Simulation summary

Sn2ZnPdSr (100) in P4/nmm, 6.8-Å-thick slab by HSE06 hybrid DFT (remark: doubtful) => N(E) within ~0.2 eV of EF 0.502 states/eV per atom
Mn2Fe in C2/m by SOGGA => N(E) within ~0.2 eV of EF 1.137 states/eV per atom
CoZr2Ge in P21/m by vdW-DF-cx => N(E) within ~0.2 eV of EF 0.972 states/eV per atom
Ag4AuPd (010) in C2/m, 6.1-Å-thick slab by HSE06 hybrid DFT (remark: doubtful) => N(E) within ~0.2 eV of EF 0.246 states/eV per atom
Pd8Ti in I4/mmm by BLYP => N(E) within ~0.2 eV of EF 0.944 states/eV per atom
GaPdY2 (110) in Fm-3m, 5.0-Å-thick slab by DFT (PBEsol) => N(E) within ~0.2 eV of EF 1.009 states/eV per atom
Ga (010) in Cmcm, 4.0-Å-thick slab by WC (remark: doubtful) => N(E) within ~0.2 eV of EF 0.670 states/eV per atom
GaV4MgC2 (11-20) in P-6m2, 5.8-Å-thick slab by r2SCAN meta-GGA => N(E) within ~0.2 eV of EF 0.677 states/eV per atom
Mo3Ge2Si4 in I4/mmm, (001) surface, 11.9 Å film by HSE06 hybrid DFT => N(E) within ~0.2 eV of EF 0.190 states/eV per atom
Sc3PTe (010) in P21/m, 3.9-Å-thick slab by DFT-LDA => N(E) within ~0.2 eV of EF 1.019 states/eV per atom
Zn3LaSi (100) in I4mm, 4.2-Å-thick slab by BEEF-vdW => N(E) within ~0.2 eV of EF 0.682 states/eV per atom
La2Pt2Au in P4/mbm, (101) surface, 12.1 Å film by HSE06 hybrid DFT (remark: doubtful) => N(E) within ~0.2 eV of EF 0.462 states/eV per atom
In2Pd4Ca, film with its surfaces parallel to the (100) planes, around 12 Å in thickness, indices relative to the ordered structure's axes, outermost Ca exchanged for Ba by DFT-LDA => N(E) within ~0.2 eV of EF 0.394 states/eV per atom
FeCo, film with its surfaces parallel to the (110) planes, thickness: approx. 8 Å by WC => N(E) within ~0.2 eV of EF 0.690 states/eV per atom, spin polarisation near the Fermi level -54.28 %, max. atomic spin moment ms 2.823 Bohr magnetons
VMo11 in Immm, (001) surface, 13.2 Å film by HSEsol => N(E) within ~0.2 eV of EF 0.511 states/eV per atom
CrMn2Si in Fm-3m, (110) surface, 9.8 Å film by DFT (PBEsol) (remark: doubtful) => N(E) within ~0.2 eV of EF 0.881 states/eV per atom, spin polarisation near the Fermi level -21.71 %, max. atomic spin moment ms 1.833 Bohr magnetons
CoRuTa2Si2 (11-20) in R-3m, 3.9-Å-thick slab by DFT (PBEsol) => N(E) within ~0.2 eV of EF 1.075 states/eV per atom
IrVNbTi (110) in F-43m, 6.5-Å-thick slab by HSE12s => N(E) within ~0.2 eV of EF 0.651 states/eV per atom
Sr2N2Cl (010) in C2/c, 6.1-Å-thick slab by r2SCAN meta-GGA => N(E) within ~0.2 eV of EF 0.355 states/eV per atom
Ga2PtCa, film with its surfaces parallel to the (010) planes, approx. thickness 10 Å, Ba instead of the outermost Ca by HSE06 hybrid DFT (remark: doubtful) => N(E) within ~0.2 eV of EF 0.363 states/eV per atom
SnGaPd2Sr (100) in P4/nmm, 9.2-Å-thick slab by vdW-DF3-opt1 => N(E) within ~0.2 eV of EF 0.632 states/eV per atom
AlCu2IrSc4 in R-3m by r2SCAN+SOC => N(E) within ~0.2 eV of EF 0.553 states/eV per atom
Pt8Cr2V (001) in Immm, 5.8-Å-thick slab by HSE06 hybrid DFT => N(E) within ~0.2 eV of EF 0.383 states/eV per atom, spin polarisation near the Fermi level 24.21 %, max. atomic spin moment ms 3.614 Bohr magnetons
Cu3Ni (100) in I4/mmm, 7.1-Å-thick slab by DFT (PBEsol) (remark: doubtful) => N(E) within ~0.2 eV of EF 0.500 states/eV per atom